First-principles data

NiTe2 [C2/m], Co substituting for Ni, under -0.75% of biaxial strain in the (10-10) plane, 1 in 8 by DFT-LDA -> density of states N(E) averaged over approximately EF ± 0.4 eV 0.524 states/eV per atom
(001) C2 Mg1 surface [I4/mmm], 11.2 Å thick by GGA-PBE -> electron affinity (EA) 4.53 eV
Cd1 Hg1 S4 Zn2 [P3m1], Sb_Zn defect (site 2 of 2), 1 of 8 replaced by r2SCAN+rVV10 -> calculated largest eigenvalue gap in the neighborhood of the Fermi level 0.735 eV, calculated energy of the lowest unoccupied state relative to the highest occupied state 0.000 eV
O2 Ti1, (001)-oriented film, ~9 Å thick, outermost O replaced by Se by GGA-PBE -> density of states N(E) averaged over approximately EF ± 0.2 eV 0.461 states/eV per atom, spin polarisation near the Fermi level 59.51 %, highest spin magnetic moment among all atomic sites 0.381 μ_B